Computed values

r²SCAN+rVV10 on rev-vdW-DF2 geometries predicts that an ordered monolayer of C6H6O (R-OH → RO* + H*, R = phenyl, H* on a surface anion) on clean MgO(100) (packing density 4.55 molecules/nm², 2 per supercell) (remark: this kind of calculation missed its lab check; such changes were mostly too negative; protons moved, so the layer isn't quite the equation's product) has a WF shift vs. uncoated substrate (flat-band vacuum-level step) of 0.94 eV.
BEEF-vdW on rev-vdW-DF2 geometries predicts that an ordered monolayer of the phosphonic acid C18H39O3P (R-PO(OH)2 → RPO3H* + H*, R = octadecyl, H* on a surface anion) on uncoated rutile-phase TiO₂(110) (packing density 2.61 molecules/nm², 1 per supercell) (remark: this kind of calculation missed its lab check; sensitive to the slab's thickness; such changes were mostly too negative) has a WF shift vs. uncoated substrate (flat-band vacuum-level step) of -1.11 eV.
BEEF-vdW on rev-vdW-DF2 geometries gives an ordered monolayer of the carboxylic acid C7H5F9O2 (R-COOH → RCOO* + ½ H2, R = 1H,1H,2H,2H-perfluorohexyl) on unmodified platinum (111) (packing density 2.5 molecules/nm², 1 per supercell) (remark: this kind of calculation missed its lab check; such changes were mostly too negative) a work function change upon coating of -0.03 eV.
optB88-vdW on rev-vdW-DF2 geometries predicts that an ordered monolayer of the alkyne C12H5F17 (C-H* + R-C≡CH → C-CH=CHR*, R = 1H,1H,2H,2H-perfluorodecyl) on H-capped diamond(111), each top C atom bonded to exactly one H (packing density 3.65 molecules/nm², 2 per supercell) (remark: this kind of calculation missed its lab check; such changes were mostly too negative) has a WF shift vs. uncoated substrate (flat-band vacuum-level step) of 1.38 eV.